Simulation summary

With r²SCAN+rVV10, we obtain for tetragonal ordered In0.5Ga0.5Sb (I-42d) (at a temperature of 600 K) a cubic anharmonic force as a percentage of the harmonic force at classical thermal displacements of 26, a four-phonon scattering as a percentage of all scattering of heat-carrying phonons of 26 and a Wigner coherence term as a percentage of total κL of 2.